{"compound": "NbP", "space_group": "I41md", "system": "free-standing 1.09 nm thick (112) film, 10 atomic layers, unlike faces with the top one Nb-terminated, with 3.4 F atoms/nm² adsorbed in an ordered layer on the top face", "method": "RPBE on rescaled r2SCAN geometries", "remark": "functionals differ widely on its moments", "max. site magnetic moment [μB]": 0.19, "algebraically smallest magnetic moment on any atom (largest moment defined as positive) [μB]": -0.01, "net total of the atom-resolved magnetic moments (21-atom cell) [μB]": 0.26}
{"compound": "HfSi2", "space_group": "Cmcm, no. 63", "system": "free-standing 0.47 nm diameter [100] nanowire, 4-atom HfSi3 repeat unit", "method": "RPBE on rescaled r2SCAN geometries", "max. site magnetic moment [μB]": 0.37, "algebraically smallest magnetic moment on any atom (largest moment defined as positive) [μB]": 0.03, "net total of the atom-resolved magnetic moments (4-atom cell) [μB]": 0.46}
{"compound": "Fe", "space_group": "Im-3m, no. 229", "system": "cleavage through a sheet of Si on Fe sites in the (100) plane, 3.22 Si atoms/nm² (1 per 4 primitive surface cells), charge-neutral supercell, cleaved between atomic layers 1.39 Å apart", "method": "DFT (PBEsol)", "largest magnetic moment on any atom after complete rigid separation [μB]": 2.89}
{"compound": "AlOs", "space_group": "Pm-3m, no. 221", "system": "free-standing 0.45 nm thick (100) film, 3 atomic planes, top and bottom surfaces terminated by aluminum", "method": "DFT (r2SCAN)", "remark": "the relaxation wasn't fully converged; magnetic here, unlike the bulk, perhaps spuriously", "max. site magnetic moment [μB]": 0.17, "algebraically smallest magnetic moment on any atom (largest moment defined as positive) [μB]": 0.04, "net total of the atom-resolved magnetic moments (3-atom cell) [μB]": 0.25}
{"compound": "Ti", "space_group": "P63/mmc, no. 194", "system": "free-standing 0.51 nm thick (10-10) film, slab of 4 atomic layers cleaved to leave Ti 0.85 Å above the underlying plane on each face", "method": "DFT (r2SCAN)", "remark": "a lower magnetic state may have been missed; magnetic here, unlike the bulk, perhaps spuriously; functionals differ widely on its moments", "max. site magnetic moment [μB]": 0.96, "algebraically smallest magnetic moment on any atom (largest moment defined as positive) [μB]": 0.03, "net total of the atom-resolved magnetic moments (4-atom cell) [μB]": 1.98}
{"compound": "Re", "space_group": "P63/mmc, no. 194", "system": "free-standing 1.05 nm diameter [10-10] nanowire, 28 atoms per period", "method": "PBEsol on rescaled r2SCAN geometries", "remark": "functionals differ widely on its moments", "max. site magnetic moment [μB]": 0.00}
{"compound": "Ru2Si", "space_group": "Pnma", "system": "free-standing 0.93 nm diameter [010] nanowire, 21 atoms per repeat, as Ru14Si7", "method": "DFT (r2SCAN)", "remark": "magnetic here, unlike the bulk, perhaps spuriously; functionals differ widely on its moments; another spin state competes", "max. site magnetic moment [μB]": 1.41, "algebraically smallest magnetic moment on any atom (largest moment defined as positive) [μB]": -0.34, "net total of the atom-resolved magnetic moments (21-atom cell) [μB]": 4.12}
{"compound": "AlN", "space_group": "P63mc, no. 186", "system": "cleavage through a sheet of Ge on Al sites in the (10-10) plane, hexagonal wurtzite, germanium sheet concentration 1.62 atoms per nm² or 1 for every 4 primitive 2D cells, uncharged cell, split between atomic planes spaced 1.79 Å, each surface exposing both Al and N", "method": "DFT (r2SCAN)", "largest magnetic moment on any atom after complete rigid separation [μB]": 0.25}